Relaxed structures from a DFT study of Ge on Si's site at the C core of the basal 30° Shockley partial in SiC (P63mc)

They can include metastable forms and reference structures, such as a clean host or a free molecule. Learned potentials proposed many of the starting structures, and made any amorphous part.

The defect in the dipole's cell (C448GeSi447, charge -1, net moment 1 μB), relaxed in r2SCAN:
896
Lattice="19.1785 -20.1684 -0.681 18.2296 20.1684 0.7312 0 0 12.3107" pbc="T T T"
Si 20.82 -2.2 0.132
C 15.418 -0.332 0.069
Ge 11.889 0.266 0.058
C 17.266 -17.957 0.194
Si 20.831 -17.332 0.198
C 20.899 -5.354 0.241
Si 19.107 -4.729 0.228
C 19.057 -2.835 0.157
C 24.433 -2.8 0.184
Si 15.5 -2.222 0.183
Si 26.209 -2.137 0.196
C 15.55 -15.435 0.287
C 20.883 -15.441 0.251
Si 19.111 -14.809 0.261
C 19.139 -12.914 0.292
C 24.501 -12.927 0.316
Si 15.584 -12.29 0.325
Si 20.925 -12.29 0.293
C 15.594 -10.407 0.325
C 20.932 -10.398 0.303
Si 17.37 -9.774 0.302
Si 22.714 -9.763 0.325
C 17.365 -7.882 0.283
C 22.707 -7.861 0.318
Si 15.585 -7.264 0.297
Si 20.919 -7.245 0.284
C 15.57 -5.381 0.268
Si 13.788 -4.762 0.305
Si 24.474 -4.697 0.278
C 13.757 -2.872 0.261
Si 10.254 -2.337 0.337
C 13.805 -12.905 0.365
C 10.257 -10.393 0.428
C 26.287 -10.403 0.386
Si 12.037 -9.777 0.375
C 12.035 -7.899 0.355
Si 10.252 -7.291 0.415
Si 26.285 -7.212 0.393
C 10.249 -5.429 0.416
C 26.281 -5.299 0.359
Si 28.071 -9.769 0.452
C 28.067 -7.855 0.478
Si 8.48 -4.787 0.501
Si 29.895 -4.699 0.544
C 8.484 -2.913 0.544
C 31.673 -5.351 0.597
C 29.94 -2.802 0.604
Si 8.652 0.232 0.62
C 3.212 -2.846 0.668
Si 4.991 -2.22 0.655
Si 31.753 -2.192 0.691
C 5.045 -0.327 0.75
C 31.879 -0.298 0.838
Si 3.31 0.313 0.779
Si 35.418 0.32 0.841
Si 30.142 0.344 0.911
C 3.417 2.204 0.877
Si 7.049 2.781 0.944
C 8.846 2.109 0.994
C 30.201 2.242 1.026
Si 33.738 2.845 0.963
C 7.088 4.684 0.999
Si 5.303 5.336 0.967
Si 7.112 7.859 1.043
Si 28.48 2.971 1.142
Si 10.698 5.299 1.123
Si 32.016 5.374 1.07
C 10.69 7.216 1.124
C 28.49 4.826 1.163
Si 26.71 5.42 1.241
C 26.708 7.296 1.232
Si 12.473 7.853 1.206
Si 28.487 7.904 1.173
C 12.465 9.755 1.216
Si 24.926 10.399 1.229
C 24.928 12.279 1.226
Si 12.472 12.922 1.249
C 24.999 2.252 1.315
Si 12.534 2.812 1.345
C 12.505 4.704 1.256
C 23.183 4.752 1.322
Si 16.076 5.348 1.326
Si 21.404 5.372 1.342
C 16.052 7.246 1.283
C 21.384 7.264 1.309
Si 17.827 7.875 1.304
Si 23.153 7.897 1.285
C 17.818 9.765 1.293
C 23.149 9.775 1.267
Si 14.249 10.389 1.262
Si 19.597 10.399 1.293
C 14.253 12.291 1.283
C 19.603 12.292 1.302
Si 17.828 12.915 1.31
Si 23.159 12.909 1.272
C 17.851 14.804 1.342
C 23.172 14.789 1.303
Si 16.081 15.438 1.34
Si 21.409 15.431 1.339
Si 25.075 0.352 1.437
C 14.351 2.191 1.412
C 19.709 2.215 1.426
Si 17.918 2.835 1.424
Si 23.224 2.865 1.371
C 17.866 4.725 1.357
C 16.13 17.333 1.402
Si 17.92 17.963 1.421
C 23.346 -0.298 1.526
Si 19.808 0.319 1.534
C 17.996 19.859 1.501
C 18.061 -0.322 1.574
Si 14.498 0.294 1.588
C 19.927 -17.959 1.723
Si 18.165 -17.33 1.741
C 16.396 -2.847 1.73
C 21.733 -2.823 1.694
Si 18.15 -2.21 1.684
Si 23.502 -2.182 1.688
C 12.775 -0.377 1.705
C 18.213 -15.44 1.795
Si 16.445 -14.806 1.825
Si 21.791 -14.815 1.799
C 21.817 -12.916 1.83
Si 18.251 -12.291 1.836
C 18.26 -10.403 1.84
Si 20.039 -9.768 1.839
C 14.7 -7.888 1.845
C 20.032 -7.873 1.824
Si 18.248 -7.253 1.816
C 18.228 -5.366 1.779
C 23.583 -5.335 1.819
Si 16.441 -4.739 1.791
Si 21.783 -4.718 1.774
C 27.207 -2.721 1.816
Si 12.848 -2.254 1.799
C 16.47 -12.914 1.856
Si 12.923 -12.275 1.914
Si 23.607 -12.296 1.852
C 12.928 -10.4 1.907
C 23.61 -10.397 1.87
Si 14.704 -9.774 1.867
Si 25.394 -9.761 1.915
C 25.388 -7.848 1.921
Si 12.919 -7.272 1.881
Si 23.598 -7.231 1.861
C 12.909 -5.395 1.863
Si 11.129 -4.777 1.929
Si 27.192 -4.655 1.904
C 11.104 -2.892 1.913
Si 9.365 -9.773 1.977
C 9.363 -7.899 1.965
Si 7.59 -7.274 2.025
Si 28.966 -7.225 2.034
C 7.597 -5.402 2.049
C 28.976 -5.318 2.051
Si 5.838 -4.749 2.108
Si 7.652 -2.247 2.122
Si 29.052 -2.16 2.144
Si 32.581 -4.723 2.161
C 5.866 -2.86 2.165
C 32.631 -2.825 2.229
Si 2.348 -2.208 2.221
C 7.748 -0.36 2.196
Si 34.43 -2.202 2.268
C 2.416 -0.314 2.302
Si 0.665 0.318 2.321
Si 5.997 0.288 2.278
Si 27.636 0.55 2.348
C 34.517 -0.307 2.368
Si 32.761 0.329 2.404
C 6.115 2.178 2.449
Si 4.342 2.821 2.433
C 29.274 -0.294 2.455
C 32.843 2.219 2.497
C 4.391 4.715 2.49
Si 9.795 2.715 2.618
Si 31.091 2.861 2.567
C 9.794 4.645 2.625
C 31.124 4.749 2.615
Si 8.004 5.304 2.561
C 8.008 7.221 2.586
C 27.62 2.369 2.705
Si 29.37 5.418 2.695
C 29.376 7.294 2.704
Si 9.792 7.848 2.654
C 9.787 9.756 2.68
Si 11.569 10.392 2.746
Si 25.852 2.918 2.824
C 25.828 4.791 2.798
Si 13.395 5.334 2.802
Si 24.054 5.397 2.844
C 13.376 7.236 2.762
C 18.721 7.255 2.849
C 24.043 7.281 2.821
Si 15.154 7.866 2.811
Si 20.493 7.884 2.846
Si 25.818 7.904 2.778
C 15.144 9.76 2.807
C 20.486 9.77 2.83
C 25.815 9.777 2.76
Si 16.925 10.394 2.829
Si 22.262 10.403 2.811
C 11.569 12.301 2.773
C 16.932 12.291 2.844
C 22.267 12.29 2.814
Si 15.153 12.915 2.832
Si 20.496 12.915 2.841
C 11.635 2.158 2.872
C 22.358 2.229 2.929
Si 15.237 2.821 2.947
C 15.191 4.714 2.866
C 20.528 4.736 2.892
Si 18.745 5.36 2.889
C 15.177 14.807 2.864
C 20.516 14.801 2.874
Si 18.75 15.436 2.891
C 18.793 17.329 2.949
C 26.056 -0.247 2.99
Si 22.448 0.335 3.045
C 17.04 2.205 2.974
Si 20.577 2.847 2.951
C 15.409 -0.334 3.142
C 20.703 -0.312 3.091
Si 17.151 0.309 3.095
C 19.053 -2.835 3.237
Si 20.816 -2.2 3.212
Si 11.821 0.267 3.182
C 17.267 -17.957 3.271
Si 20.836 -17.335 3.274
C 20.886 -15.443 3.328
Si 19.113 -14.81 3.339
C 15.565 -5.378 3.345
C 20.898 -5.354 3.32
Si 19.105 -4.729 3.307
C 13.743 -2.871 3.338
C 24.45 -2.788 3.261
Si 15.489 -2.222 3.259
Si 26.237 -2.118 3.28
C 15.551 -15.435 3.363
C 13.806 -12.905 3.442
C 19.14 -12.915 3.369
C 24.499 -12.925 3.393
Si 15.585 -12.288 3.402
Si 20.925 -12.291 3.37
C 15.593 -10.405 3.401
C 20.932 -10.399 3.381
Si 17.369 -9.772 3.379
Si 22.714 -9.764 3.402
C 12.034 -7.893 3.432
C 17.363 -7.881 3.36
C 22.706 -7.863 3.395
Si 15.582 -7.261 3.375
Si 20.919 -7.245 3.362
C 26.284 -5.3 3.435
Si 13.781 -4.757 3.385
Si 24.48 -4.69 3.355
C 10.257 -10.39 3.506
C 26.288 -10.404 3.463
Si 12.036 -9.772 3.452
Si 28.071 -9.769 3.529
Si 10.255 -7.277 3.488
Si 26.286 -7.212 3.469
C 10.253 -5.407 3.49
Si 10.241 -2.292 3.509
C 10.239 -0.49 3.495
C 28.067 -7.855 3.555
Si 8.481 -4.777 3.583
Si 29.894 -4.7 3.627
C 8.48 -2.909 3.639
C 31.672 -5.351 3.676
C 3.221 -2.844 3.743
C 29.935 -2.804 3.694
Si 5.006 -2.219 3.727
Si 31.748 -2.188 3.776
C 5.083 -0.326 3.808
Si 3.332 0.311 3.845
Si 8.652 0.251 3.812
C 31.859 -0.294 3.934
Si 35.421 0.321 3.918
Si 30.102 0.352 4.006
C 3.425 2.202 3.952
Si 7.047 2.792 4.024
Si 33.738 2.845 4.04
Si 5.302 5.338 4.045
C 8.826 2.135 4.087
C 30.204 2.24 4.11
C 7.084 4.691 4.077
Si 32.018 5.374 4.147
Si 7.112 7.858 4.119
Si 28.474 2.928 4.229
C 28.486 4.802 4.245
Si 10.697 5.292 4.199
C 10.69 7.212 4.201
C 12.503 4.691 4.33
Si 26.712 5.415 4.319
C 26.709 7.294 4.31
Si 12.472 7.851 4.284
Si 28.487 7.908 4.251
C 12.464 9.754 4.294
C 23.15 9.776 4.344
Si 14.248 10.389 4.34
Si 24.927 10.402 4.306
C 24.929 12.281 4.302
Si 12.472 12.922 4.327
Si 23.16 12.911 4.348
C 24.999 2.261 4.389
Si 12.532 2.792 4.42
Si 23.225 2.866 4.446
C 17.865 4.725 4.435
C 23.183 4.753 4.398
Si 16.075 5.346 4.404
Si 21.404 5.373 4.419
C 16.052 7.245 4.361
C 21.384 7.265 4.387
Si 17.827 7.875 4.382
Si 23.154 7.897 4.362
C 17.818 9.765 4.37
Si 19.597 10.399 4.371
C 14.253 12.291 4.36
C 19.603 12.292 4.379
Si 17.828 12.915 4.388
C 17.852 14.804 4.42
C 23.175 14.793 4.378
Si 16.081 15.437 4.418
Si 21.413 15.433 4.416
Si 25.114 0.369 4.497
C 14.355 2.191 4.492
C 19.706 2.215 4.505
Si 17.915 2.834 4.503
C 16.131 17.333 4.479
Si 17.922 17.963 4.498
C 23.366 -0.289 4.585
Si 19.801 0.319 4.613
C 17.999 19.858 4.578
C 12.78 -0.356 4.744
C 18.05 -0.322 4.654
Si 14.498 0.293 4.664
C 19.93 -17.961 4.8
Si 18.166 -17.331 4.818
C 16.387 -2.845 4.808
C 21.737 -2.821 4.768
Si 18.144 -2.21 4.762
Si 23.507 -2.174 4.76
C 18.214 -15.441 4.872
Si 16.445 -14.806 4.903
Si 21.79 -14.814 4.877
C 16.47 -12.914 4.933
C 21.817 -12.915 4.907
Si 18.251 -12.291 4.913
Si 23.606 -12.295 4.93
C 18.26 -10.403 4.917
C 23.61 -10.396 4.947
Si 14.705 -9.774 4.944
Si 20.038 -9.768 4.916
C 14.702 -7.89 4.923
C 20.031 -7.873 4.902
Si 18.246 -7.253 4.893
Si 23.599 -7.231 4.937
C 12.915 -5.406 4.943
C 18.224 -5.365 4.857
C 23.585 -5.335 4.893
Si 16.437 -4.738 4.869
Si 21.785 -4.717 4.85
C 27.198 -2.731 4.897
Si 12.845 -2.241 4.878
Si 12.924 -12.274 4.991
C 12.928 -10.398 4.984
Si 25.394 -9.761 4.992
C 9.366 -7.89 5.04
C 25.389 -7.847 4.998
Si 12.923 -7.275 4.96
Si 11.14 -4.791 5.019
Si 27.189 -4.658 4.982
C 11.125 -2.939 5.024
Si 9.366 -9.768 5.053
Si 7.591 -7.272 5.102
Si 28.965 -7.226 5.112
C 7.595 -5.402 5.128
C 28.973 -5.322 5.13
Si 5.837 -4.748 5.186
Si 32.583 -4.724 5.237
C 5.859 -2.862 5.247
Si 7.636 -2.239 5.208
Si 29.022 -2.148 5.223
C 32.636 -2.828 5.304
Si 2.355 -2.208 5.297
Si 34.433 -2.202 5.344
C 7.688 -0.351 5.314
C 2.432 -0.313 5.375
C 34.525 -0.307 5.442
Si 0.673 0.317 5.396
Si 5.972 0.296 5.372
C 29.161 -0.263 5.516
Si 32.773 0.33 5.472
C 6.106 2.187 5.529
Si 4.339 2.825 5.512
C 32.847 2.22 5.574
Si 31.096 2.863 5.641
C 4.388 4.719 5.568
Si 8.002 5.307 5.639
Si 9.788 2.724 5.695
C 9.792 4.649 5.706
C 31.126 4.751 5.692
C 8.007 7.222 5.664
Si 9.792 7.846 5.731
C 27.591 2.372 5.778
Si 29.371 5.421 5.764
C 13.374 7.229 5.839
C 29.377 7.296 5.778
C 9.787 9.755 5.758
C 25.817 9.779 5.837
Si 11.569 10.392 5.824
C 11.626 2.155 5.95
Si 25.838 2.929 5.899
C 15.19 4.712 5.946
C 25.822 4.798 5.877
Si 13.39 5.323 5.879
Si 24.051 5.401 5.922
C 18.722 7.255 5.927
C 24.042 7.284 5.898
Si 15.153 7.864 5.888
Si 20.494 7.884 5.923
Si 25.818 7.906 5.854
C 15.143 9.758 5.884
C 20.486 9.77 5.908
Si 16.925 10.393 5.907
Si 22.263 10.404 5.888
C 11.569 12.301 5.85
C 16.931 12.29 5.921
C 22.268 12.292 5.89
Si 15.153 12.914 5.909
Si 20.497 12.916 5.918
C 15.178 14.806 5.941
C 25.949 -0.285 6.046
C 22.362 2.229 6.006
Si 15.233 2.818 6.027
Si 20.58 2.846 6.028
C 20.53 4.735 5.969
Si 18.746 5.36 5.965
C 20.518 14.802 5.95
Si 18.751 15.436 5.968
C 18.797 17.331 6.026
Si 22.46 0.335 6.112
Si 27.59 0.554 6.141
C 17.037 2.205 6.054
C 15.394 -0.333 6.23
C 20.714 -0.312 6.163
Si 11.808 0.261 6.228
Si 17.142 0.309 6.178
C 17.267 -17.958 6.348
C 19.057 -2.836 6.31
C 24.434 -2.801 6.339
Si 15.485 -2.221 6.341
Si 20.82 -2.2 6.286
Si 20.835 -17.334 6.352
C 15.551 -15.436 6.441
C 20.885 -15.442 6.406
Si 19.113 -14.81 6.416
C 19.14 -12.914 6.447
Si 20.925 -12.29 6.447
C 17.362 -7.88 6.438
Si 20.919 -7.245 6.438
C 15.562 -5.377 6.424
C 20.899 -5.354 6.396
Si 19.107 -4.73 6.382
Si 24.474 -4.697 6.433
C 13.737 -2.864 6.42
Si 26.209 -2.137 6.352
C 13.805 -12.905 6.519
C 24.498 -12.924 6.471
Si 15.584 -12.289 6.48
C 15.593 -10.405 6.479
C 20.932 -10.398 6.458
C 26.287 -10.403 6.54
Si 12.036 -9.773 6.53
Si 17.369 -9.772 6.457
Si 22.714 -9.763 6.479
C 12.033 -7.894 6.51
C 22.707 -7.861 6.473
Si 15.581 -7.26 6.453
Si 26.285 -7.212 6.548
C 26.281 -5.299 6.514
Si 13.778 -4.753 6.463
C 10.228 -0.493 6.538
C 10.257 -10.392 6.582
Si 28.071 -9.769 6.607
C 28.067 -7.855 6.633
Si 10.254 -7.277 6.57
C 10.252 -5.407 6.578
Si 10.237 -2.296 6.577
Si 8.479 -4.779 6.661
Si 29.895 -4.699 6.699
C 8.477 -2.911 6.717
C 31.673 -5.35 6.753
C 3.22 -2.844 6.823
C 29.939 -2.802 6.759
Si 5.004 -2.219 6.808
Si 31.753 -2.192 6.846
C 5.078 -0.325 6.903
Si 3.329 0.311 6.931
Si 8.645 0.258 6.879
C 31.878 -0.297 6.993
Si 35.419 0.32 6.995
C 3.423 2.203 7.031
Si 30.141 0.344 7.066
Si 7.041 2.795 7.102
Si 33.738 2.845 7.117
Si 5.3 5.34 7.123
C 8.821 2.138 7.165
C 30.201 2.242 7.181
C 7.081 4.694 7.156
Si 32.017 5.374 7.225
Si 7.111 7.859 7.197
Si 28.48 2.971 7.297
C 28.49 4.826 7.318
Si 10.695 5.291 7.278
C 10.689 7.211 7.28
Si 28.487 7.905 7.328
C 12.497 4.681 7.412
Si 26.71 5.421 7.396
C 16.053 7.245 7.438
C 26.708 7.297 7.387
Si 12.472 7.852 7.361
Si 23.154 7.897 7.44
C 12.464 9.754 7.371
C 17.818 9.765 7.448
C 23.15 9.776 7.422
Si 14.248 10.389 7.417
Si 19.597 10.399 7.448
Si 24.927 10.401 7.383
C 14.253 12.291 7.438
C 24.929 12.281 7.379
Si 12.472 12.922 7.404
Si 23.16 12.911 7.426
C 25 2.252 7.47
Si 12.519 2.774 7.5
Si 23.224 2.865 7.526
C 17.867 4.725 7.511
C 23.183 4.753 7.477
Si 16.076 5.347 7.48
Si 21.405 5.372 7.497
C 21.385 7.264 7.464
Si 17.828 7.875 7.459
C 19.603 12.292 7.456
Si 17.828 12.915 7.465
C 17.852 14.804 7.496
C 23.175 14.793 7.457
Si 16.081 15.438 7.495
Si 21.412 15.433 7.494
Si 25.075 0.352 7.591
C 14.345 2.186 7.574
C 19.71 2.215 7.581
Si 17.919 2.835 7.579
C 16.13 17.333 7.557
Si 17.921 17.963 7.574
C 18.065 -0.323 7.722
C 23.346 -0.298 7.68
Si 19.81 0.319 7.685
C 17.998 19.859 7.653
C 21.734 -2.823 7.848
Si 18.152 -2.211 7.835
Si 23.503 -2.182 7.843
C 12.718 -0.359 7.845
Si 14.47 0.289 7.754
C 19.927 -17.959 7.877
Si 18.165 -17.33 7.896
C 18.213 -15.44 7.95
C 18.228 -5.367 7.933
Si 16.442 -4.741 7.944
Si 21.784 -4.719 7.929
C 16.398 -2.849 7.879
Si 16.445 -14.806 7.98
Si 21.789 -14.814 7.955
C 16.47 -12.914 8.01
C 21.816 -12.915 7.985
Si 18.251 -12.291 7.99
Si 23.605 -12.294 8.007
C 18.26 -10.403 7.994
C 23.609 -10.395 8.025
Si 14.704 -9.774 8.022
Si 20.039 -9.768 7.994
C 14.699 -7.888 8.001
C 20.032 -7.873 7.979
Si 12.918 -7.273 8.037
Si 18.248 -7.254 7.97
Si 23.598 -7.231 8.016
C 12.905 -5.397 8.02
C 23.583 -5.335 7.974
C 27.207 -2.721 7.971
Si 12.837 -2.24 7.962
Si 12.923 -12.276 8.069
C 12.928 -10.4 8.061
Si 9.364 -9.773 8.129
Si 25.394 -9.76 8.07
C 9.362 -7.9 8.115
C 25.388 -7.848 8.076
Si 11.126 -4.776 8.11
Si 27.191 -4.655 8.059
C 11.095 -2.889 8.136
Si 7.589 -7.276 8.179
Si 28.966 -7.224 8.19
C 7.594 -5.405 8.206
C 28.976 -5.318 8.207
Si 5.837 -4.749 8.265
Si 32.581 -4.723 8.316
C 5.863 -2.859 8.329
Si 7.648 -2.251 8.29
Si 29.052 -2.16 8.3
C 32.631 -2.825 8.384
Si 2.348 -2.208 8.373
Si 34.43 -2.202 8.423
C 7.74 -0.358 8.411
C 2.416 -0.313 8.449
C 34.518 -0.306 8.522
Si 0.665 0.318 8.472
Si 5.988 0.291 8.459
Si 27.636 0.55 8.503
C 29.274 -0.294 8.611
Si 32.761 0.329 8.558
C 6.108 2.183 8.608
Si 4.336 2.823 8.59
C 4.387 4.718 8.646
C 32.843 2.219 8.652
Si 31.091 2.861 8.722
Si 7.998 5.309 8.718
C 8.006 7.224 8.742
Si 9.772 2.725 8.777
C 9.789 4.649 8.786
C 31.124 4.749 8.77
Si 29.369 5.418 8.85
Si 9.792 7.848 8.809
C 9.787 9.756 8.835
C 27.62 2.369 8.861
Si 13.394 5.329 8.949
C 13.376 7.233 8.913
C 29.376 7.294 8.858
Si 25.817 7.904 8.933
C 25.815 9.776 8.914
Si 11.569 10.392 8.901
C 11.569 12.301 8.928
C 11.603 2.129 9.042
Si 25.852 2.918 8.98
C 15.193 4.713 9.02
C 20.529 4.736 9.047
C 25.827 4.79 8.953
Si 18.746 5.36 9.043
Si 24.054 5.397 9
C 18.722 7.255 9.004
C 24.043 7.281 8.976
Si 15.154 7.865 8.964
Si 20.494 7.884 9.001
C 15.144 9.759 8.962
C 20.486 9.77 8.985
Si 16.925 10.394 8.984
Si 22.262 10.403 8.965
C 16.931 12.291 8.999
C 22.268 12.29 8.967
Si 15.153 12.915 8.987
Si 20.496 12.915 8.996
C 15.177 14.807 9.018
C 20.516 14.801 9.027
Si 18.75 15.436 9.045
C 26.056 -0.247 9.145
C 17.044 2.206 9.127
C 22.359 2.229 9.084
Si 15.239 2.82 9.099
Si 20.579 2.847 9.105
C 18.793 17.33 9.103
C 20.705 -0.312 9.244
Si 17.165 0.309 9.24
Si 22.449 0.335 9.199
C 15.433 -0.338 9.281
C 17.267 -17.957 9.425
Si 20.831 -17.332 9.43
C 19.055 -2.836 9.389
C 24.45 -2.788 9.416
Si 15.502 -2.226 9.408
Si 20.817 -2.2 9.365
Si 26.237 -2.118 9.435
Si 11.787 0.233 9.41
C 15.551 -15.435 9.518
C 20.883 -15.441 9.484
Si 19.111 -14.809 9.494
C 19.139 -12.914 9.524
C 24.497 -12.922 9.548
Si 20.924 -12.29 9.525
C 20.932 -10.398 9.536
Si 17.37 -9.774 9.534
C 17.366 -7.883 9.515
Si 15.586 -7.265 9.53
Si 20.919 -7.245 9.517
C 15.571 -5.383 9.499
C 20.899 -5.355 9.475
Si 13.79 -4.767 9.534
Si 19.107 -4.73 9.46
Si 24.48 -4.69 9.51
C 13.762 -2.883 9.48
C 13.806 -12.906 9.597
Si 15.585 -12.29 9.556
C 15.594 -10.407 9.555
C 26.287 -10.402 9.618
Si 12.037 -9.777 9.607
Si 22.714 -9.764 9.557
C 12.034 -7.899 9.588
C 22.707 -7.863 9.551
Si 10.251 -7.293 9.643
Si 26.286 -7.212 9.624
C 26.283 -5.299 9.59
C 10.256 -10.393 9.66
Si 28.071 -9.768 9.684
C 28.067 -7.855 9.71
C 10.246 -5.431 9.651
Si 8.477 -4.793 9.743
Si 10.232 -2.33 9.748
C 31.672 -5.351 9.831
Si 29.894 -4.7 9.782
C 8.47 -2.922 9.808
C 29.936 -2.804 9.849
C 3.212 -2.846 9.898
Si 4.991 -2.22 9.883
Si 31.748 -2.188 9.931
C 5.051 -0.325 9.966
Si 3.312 0.313 10
Si 8.574 0.255 10.015
C 31.859 -0.294 10.089
Si 35.42 0.321 10.071
C 3.417 2.204 10.108
Si 30.102 0.352 10.161
C 8.805 2.138 10.248
Si 7.029 2.801 10.183
Si 33.738 2.845 10.194
C 7.078 4.697 10.234
Si 5.297 5.343 10.201
C 10.204 -0.52 10.305
C 30.204 2.24 10.265
Si 32.017 5.374 10.302
Si 7.11 7.86 10.275
Si 28.474 2.928 10.384
C 28.486 4.802 10.4
Si 10.698 5.298 10.352
C 10.69 7.215 10.356
Si 12.473 7.853 10.437
Si 28.486 7.906 10.406
C 12.465 9.755 10.449
C 24.999 2.261 10.544
C 12.504 4.695 10.477
Si 26.712 5.415 10.474
C 16.053 7.246 10.515
C 21.384 7.264 10.542
C 26.709 7.293 10.465
Si 17.828 7.875 10.537
Si 23.153 7.897 10.517
C 17.818 9.765 10.526
C 23.149 9.775 10.499
Si 14.249 10.389 10.495
Si 19.597 10.399 10.526
Si 24.926 10.4 10.461
C 14.253 12.291 10.516
C 19.603 12.292 10.534
C 24.928 12.279 10.457
Si 12.472 12.922 10.482
Si 17.828 12.915 10.543
Si 23.159 12.909 10.503
C 23.171 14.79 10.533
C 14.359 2.188 10.643
Si 12.535 2.8 10.563
Si 23.225 2.865 10.601
C 17.867 4.725 10.589
C 23.182 4.753 10.554
Si 16.076 5.347 10.558
Si 21.404 5.373 10.574
C 17.852 14.804 10.574
Si 16.081 15.437 10.573
Si 21.409 15.431 10.571
C 16.13 17.333 10.634
C 23.365 -0.289 10.741
Si 25.114 0.369 10.652
C 19.709 2.215 10.66
Si 17.919 2.835 10.657
Si 17.921 17.963 10.652
C 17.998 19.859 10.73
C 12.869 -0.394 10.836
C 18.059 -0.321 10.806
Si 14.547 0.29 10.797
Si 19.806 0.319 10.767
C 21.736 -2.821 10.923
Si 18.151 -2.21 10.915
Si 23.507 -2.174 10.916
C 19.926 -17.959 10.956
Si 18.164 -17.33 10.974
C 18.213 -15.44 11.028
Si 21.787 -14.812 11.033
Si 18.248 -7.254 11.049
C 18.228 -5.367 11.012
C 23.584 -5.335 11.049
Si 16.442 -4.74 11.023
Si 21.785 -4.717 11.006
C 16.396 -2.847 10.96
Si 12.881 -2.275 11.019
Si 16.445 -14.806 11.058
C 16.469 -12.914 11.088
C 21.816 -12.913 11.063
Si 12.924 -12.276 11.146
Si 18.251 -12.291 11.068
Si 23.606 -12.295 11.086
C 12.929 -10.401 11.139
C 18.26 -10.403 11.073
C 23.61 -10.396 11.104
Si 14.708 -9.78 11.099
Si 20.039 -9.769 11.072
Si 25.394 -9.76 11.148
C 14.708 -7.898 11.078
C 20.032 -7.873 11.057
Si 12.931 -7.291 11.114
Si 23.599 -7.231 11.093
C 12.932 -5.427 11.096
Si 27.189 -4.658 11.137
C 27.198 -2.731 11.052
Si 9.364 -9.775 11.209
C 9.362 -7.9 11.196
C 25.389 -7.847 11.153
Si 11.156 -4.844 11.171
C 11.172 -3.018 11.171
Si 7.588 -7.279 11.258
Si 28.965 -7.226 11.268
C 7.589 -5.409 11.284
C 28.973 -5.322 11.285
Si 5.828 -4.755 11.342
Si 32.583 -4.724 11.393
C 5.839 -2.871 11.404
Si 7.602 -2.251 11.364
Si 29.022 -2.148 11.379
C 32.636 -2.828 11.46
Si 2.347 -2.208 11.453
Si 34.433 -2.202 11.5
C 7.599 -0.36 11.47
C 2.418 -0.313 11.531
Si 5.916 0.3 11.534
C 34.525 -0.307 11.597
Si 0.664 0.318 11.552
Si 32.773 0.33 11.627
C 29.162 -0.263 11.671
C 6.093 2.188 11.686
C 32.847 2.22 11.729
Si 4.329 2.83 11.67
C 4.384 4.721 11.724
Si 9.789 2.746 11.845
Si 31.096 2.863 11.796
C 31.126 4.751 11.847
Si 8 5.312 11.794
C 8.006 7.225 11.819
C 27.591 2.372 11.933
C 9.791 4.661 11.859
Si 29.371 5.42 11.919
C 29.377 7.295 11.933
Si 9.793 7.849 11.887
C 9.787 9.757 11.913
C 10.203 -0.543 12.044
C 25.822 4.797 12.033
Si 13.395 5.33 12.03
C 13.375 7.234 11.992
Si 15.154 7.865 12.042
Si 25.817 7.903 12.01
C 15.144 9.76 12.04
C 25.815 9.776 11.992
Si 11.569 10.392 11.979
Si 22.262 10.403 12.043
C 11.569 12.301 12.006
C 22.268 12.29 12.046
C 11.633 2.224 12.102
Si 25.837 2.928 12.054
C 15.192 4.714 12.099
C 20.529 4.735 12.125
Si 18.746 5.36 12.121
Si 24.051 5.4 12.077
C 18.722 7.255 12.082
C 24.041 7.283 12.054
Si 20.494 7.884 12.079
C 20.486 9.77 12.063
Si 16.926 10.394 12.062
C 16.932 12.291 12.076
Si 15.153 12.914 12.064
Si 20.496 12.915 12.074
C 15.179 14.806 12.096
C 20.516 14.801 12.106
Si 18.749 15.436 12.123
C 25.949 -0.285 12.201
C 17.042 2.206 12.207
C 22.363 2.23 12.162
Si 15.239 2.821 12.178
Si 20.58 2.846 12.183
C 18.792 17.33 12.181
C 20.713 -0.312 12.321
Si 17.157 0.31 12.331
Si 22.46 0.335 12.269
Si 27.59 0.554 12.296
